quartz (silicon(IV) oxide) (P3221, trigonal), sulfur–carbon complex (SO–CSi), charge -1, spin 1/2, about C1 symmetry, nucleus: O with 1 C at 1.33 Å and 1 Si at 1.60 Å, 1.33 Å from the atom with the most spin by hybrid DFT (HSE06) (remark: a lower, rearranged state exists) => a_iso(¹⁷O) -70.6 MHz, ¹⁷O dipolar hyperfine coupling T (A∥ = a_iso + 2T) -14.1 MHz, e²qQ/h for ¹⁷O -10.3 MHz, quadrupole asymmetry parameter 0.13, N↑ − N↓ in the atom's Voronoi cell 0.085 electrons, integrated s spin density inside the atomic PAW sphere 0.007 electrons
monoclinic zirconium(IV) oxide, silicon–niobium complex (SiZr–NbZr), charge -1, spin 1, about C1 symmetry, nucleus: Nb with 7 O at 2.15 to 2.30 Å, part of the defect and with the most spin by PBEsol on HSE06 geometries (remark: not checked against measurements) => ⁹³Nb quadrupole coupling constant e²Qq/h -30.6 MHz
In vacancy near the interface of Al2O3 on In-terminated InP(001), InP side of interface 1 (upper cation-terminated (001) face, against Al2O3), 3.5 Å deep, coordinated by 4 P by TASK (remark: one site in one model; a metastable level in HSE06; the defect moves or rebonds away from this site; includes a wider rearrangement of the stack; the same calculation in HSE06 missed its lab check) => Et − Ev (0/-1), InP 1.34 eV
amorphous In-Ga oxide (In:Ga = 1:5), O atom (neighbours Ga at 1.85 Å (which has 4 O), Ga at 1.97 Å (5 O), In at 2.07 Å (4 O)), defect-free, quenched sample 7 by HSE06 ΔSCF on r²SCAN geometries (remark: not checked against measurements; a learned potential made the glass) => O 1s binding energy relative to the average for oxygen in the defect-free film 0.23 eV